DFT results

glassy GeSe, reaction Ge-Ge + H2S → Ge-SH + H-Ge of one molecule with one Ge-Ge bond, single site chosen for a low-energy TS: bond length 2.59 Å, Ge under attack bound to 3 Se and 1 Ge, departing Ge bound to 2 Se and 2 Ge with angles of 95°, 100° and 168° to that bond | rev-vdW-DF2 on r2SCAN+rVV10 geometries (remark: not checked against measurements; a learned potential made the glass) | pre-reactive complex energy relative to the separated reactants (free molecule and empty glass): 0.05 eV